Calculated properties

| Crystal | Symmetry | Case | Theory | Remark | Result |
|---|---|---|---|---|---|
| Al2La | Fd-3m | missing aluminum atom (v_Al) | PBEsol | the same calculation in r2SCAN missed its lab check on diffusion in compounds | effective formation energy (stoichiometric crystal at 300 °C) 1.48 eV |
| N on O's site in amorphous In-Ga oxide (In:Ga = 1:1) | - | at an O site originally bonded to Ga at 1.83 Å, In at 2.09 Å, In at 2.10 Å | HSE06 (relaxed in HSE06) | a learned potential made the glass; not checked against measurements, and a related check on crystals missed; one site in one model | reaction energy of filling the O vacancy (negative if favourable) (from ½N2, charge +2 when empty and -1 when filled, Fermi level at the conduction band minimum) 0.85 eV |
| gas-phase reaction BiH2(nPr) → BiH2 + nPr | - | - | ωB97M(2)//PBE0-D3(BJ) | not checked against measurements | bond dissociation enthalpy at 298 K 200.1 kJ/mol |
| fluorinated (010)-oriented beta-phase Ga2O3, fluorine areal density 11.6×10¹⁴ cm⁻² | - | reaction GaI2* + F* → Ga vacancy + GaFI2(g) at a top Ga atom (originally bonded to 3 F and 2 O), 1.37 nm² cell | rev-vdW-DF2//r²SCAN+rVV10 | not checked against measurements; a state may be metastable; the surface is metastable, as it has a lower form | desorption energy of the etch product 3.17 eV |
| the gas-phase abstraction Ir(EtCp)(chd) + H → Ir(cyclo[C(CHCH3)CHCHCHCH])(chd) + H2 | - | chd: 1,3-cyclohexadiene | ωB97X-D3(BJ) | - | reaction entropy at 298 K and 1 bar 29.3 J/(mol K); zero-point contribution to the reaction enthalpy -11.7 kJ/mol |
| 4H-SiC | P63mc | hydrogen at an interstitial site complexed with germanium on the silicon site (H_i–Ge_Si), 4H polytype, charge 0, spin 1/2, on the quasi-cubic site of Si, about Cs symmetry, nucleus: Si with 4 C at 1.87 to 1.89 Å, 3.97 Å from the atom with the most spin, mean of 2 alike | HSE06 | this charge is never the stable one | net spin on the atom (in its Voronoi cell) 0.016 electrons; net s spin on the atom (in its PAW sphere) 0.003 electrons; net p spin on the atom (in its PAW sphere) 0.009 electrons; net d spin on the atom (in its PAW sphere) 0.001 electrons |
| (Zn, Si) co-doped layered hexagonal GaN with 12.5% Zn and 12.5% Si on the cation sites, layers held flat | - | stress-free, one quasi-random Ga36Zn6Si6N48 cell | LDA | not checked against measurements | lattice constant a 3.263 Å; lattice constant c 4.604 Å |
| TiBr4 adsorbed on Si-terminated TiSi2(111) (Strukturbericht C54) | - | - | rev-vdW-DF2 | some starts fell apart, so it may be short-lived | zero-point energy change on adsorption 0 eV; net Bader charge on the adsorbate -0.55 e; work function change on adsorption (one adsorbate per 1.36 nm²) 0.52 eV; highest harmonic wavenumber of the adsorbate 298 cm-1 |